DFT results

NiMoH6 (R-3m) by SOGGA -> DOS near EF (about ±0.2 eV) 0.320 states/eV per atom
CoPtCu₃Al₃ intermetallic (P4mm, No. 99), constrained to the CoPtNi₃Al₃ lattice by PBEsol+SOC -> DOS near EF (about ±0.2 eV) 0.322 states/eV per atom, maximum spin magnetic moment on a single atom 0.376 Bohr magnetons, maximum absolute local orbital moment 0.018 Bohr magnetons
CrSeS (P3m1), on the lattice of VSeS by DFT-LDA -> DOS near EF (about ±0.2 eV) 1.099 states/eV per atom, mean carrier speed at the Fermi energy 2.197 10⁵ m/s, spin polarization near the Fermi level 46.33 %, maximum spin magnetic moment on a single atom 1.509 Bohr magnetons
HfCuCd intermetallic (P-62m, No. 189) by r2SCAN meta-GGA -> DOS near EF (about ±0.2 eV) 0.615 states/eV per atom
ReNiSn intermetallic (F-43m, No. 216) by GGA-PBEsol -> DOS near EF (about ±0.2 eV) 1.140 states/eV per atom, mean carrier speed at the Fermi energy 2.385 10⁵ m/s, spin polarization near the Fermi level -42.12 %, G_Hill 52.13 GPa, aggregate Young's modulus Y (VRH) 142.3 GPa, single-crystal elastic constant C11 249.4 GPa
WC-type zirconium monotelluride, ε_[1-100] = -3%, uniaxial by v2-sregTM -> DOS near EF (about ±0.2 eV) 0.142 states/eV per atom
WHfS4 (P-6m2) by DFT-LDA -> DOS near EF (about ±0.2 eV) 0.211 states/eV per atom
niobium molybdenum arsenide Nb₃MoAs₆ (Cm, No. 8), at 9 gigapascals by HSE06 hybrid DFT -> DOS near EF (about ±0.2 eV) 0.248 states/eV per atom